{"compound": "C₁₃H₁₆N₂O₆", "space_group": "P1̄, #2", "method": "r2SCAN+rVV10", "nearest neighbours (C–H) [Å]": 1.09, "nearest neighbours (C–O) [Å]": 1.21, "nearest neighbours (C–N) [Å]": 1.28, "nearest neighbours (O–N) [Å]": 1.37}
{"compound": "MgTi3V5O16", "space_group": "P1", "method": "r2SCAN+U", "nearest neighbours (V–O) [Å]": 1.75, "nearest neighbours (Ti–O) [Å]": 1.82, "nearest neighbours (Mg–O) [Å]": 1.94}
{"compound": "Ba5Sb2O2", "space_group": "P4/mmm", "method": "r2SCAN+rVV10", "nearest neighbours (Ba–O) [Å]": 2.55, "nearest neighbours (Ba–Sb) [Å]": 3.51}
{"compound": "ordered SrZn₂Ge₁.₅Si₀.₅", "space_group": "P4̄m2, #115", "method": "r2SCAN", "nearest neighbours (Zn–Ge) [Å]": 2.50, "nearest neighbours (Zn–Si) [Å]": 2.57, "nearest neighbours (Sr–Ge) [Å]": 3.30}
{"compound": "TiNiZn₅", "space_group": "P4/mmm, #123", "method": "r2SCAN", "nearest neighbours (Ni–Zn) [Å]": 2.42, "nearest neighbours (Zn–Zn) [Å]": 2.59, "nearest neighbours (Ti–Zn) [Å]": 2.69}
{"compound": "YSc₃Zr₂N₆", "space_group": "C2/m, #12", "method": "r2SCAN", "nearest neighbours (Sc–N) [Å]": 2.22, "nearest neighbours (Zr–N) [Å]": 2.27, "nearest neighbours (Y–N) [Å]": 2.35}
{"compound": "MgRhZn", "space_group": "Imma, #74", "method": "r2SCAN", "nearest neighbours (Zn–Zn) [Å]": 2.46, "nearest neighbours (Rh–Zn) [Å]": 2.52, "nearest neighbours (Mg–Rh) [Å]": 2.84}
{"compound": "Ba₂Eu₂ZnPtO₈", "space_group": "Pnma, #62", "method": "r2SCAN", "nearest neighbours (Zn–O) [Å]": 1.93, "nearest neighbours (Pt–O) [Å]": 2.02, "nearest neighbours (Eu–O) [Å]": 2.30, "nearest neighbours (Ba–O) [Å]": 2.62}
{"compound": "Mg₅Ag₂Ga₂", "space_group": "C2/m, #12", "method": "r2SCAN", "nearest neighbours (Ga–Ga) [Å]": 2.62, "nearest neighbours (Mg–Ga) [Å]": 2.78, "nearest neighbours (Ag–Ga) [Å]": 2.79, "nearest neighbours (Mg–Mg) [Å]": 2.95}
{"compound": "VPd₉Bi₂", "space_group": "P4/mmm, #123", "method": "r2SCAN", "nearest neighbours (Pd–Pd) [Å]": 2.73, "nearest neighbours (V–Pd) [Å]": 2.73, "nearest neighbours (Pd–Bi) [Å]": 2.85}
{"compound": "Zr₃Pd₄Bi₂Sb₂", "space_group": "I4̄2m, #121", "method": "r2SCAN", "nearest neighbours (Pd–Sb) [Å]": 2.70, "nearest neighbours (Zr–Pd) [Å]": 2.71, "nearest neighbours (Pd–Bi) [Å]": 2.83}
{"compound": "Ca₇SCl₁₂", "space_group": "R3̄, #148", "method": "r2SCAN+rVV10", "nearest neighbours (Ca–Cl) [Å]": 2.71, "nearest neighbours (Ca–S) [Å]": 2.87}